{"formula": "an O vacancy with added 2 F near the interface of amorphous HfO2 on amorphous InGaZn4O7", "case": "2.7 Å into the amorphous InGaZn4O7 from interface 1", "xc": "HISS", "remark": "one site in one model; includes a wider rearrangement of the stack; a lower structure may be missing; not checked against measurements", "passivation reaction energy (negative if exothermic) exchanging atoms with F2 molecules (Fermi level at mid-gap of amorphous InGaZn4O7) [eV]": -5.55, "passivation reaction energy (negative if exothermic) from 2 HF, releasing H2 (Fermi level at mid-gap of amorphous InGaZn4O7) [eV]": 0.53}